DFT results

At the HSE06 hybrid DFT level, the (010) surface of CuAl2Se3I (Cm) (3.9 Å film) shows an IP of 5.9 eV.

According to r2SCAN meta-GGA, the (0001) Ir$_{2}$Pt surface (P$\bar{3}$m1) (film thickness 6.7 Å) has a density of states within about 0.2 eV of the Fermi energy of 1.558 states/eV per atom.